Simulation summary

Within r2SCAN+rVV10//rev-vdW-DF2, the dissociation of adsorbed CpH into adsorbed Cp and H on Al/Sc-terminated Al3Sc(111) (remark: the same calculation in rev-vdW-DF2 missed its lab check) is found to have a forward activation barrier from the adsorbed reactant of 0.33 eV and a transition-state energy relative to the gas-phase reactant of -0.98 eV.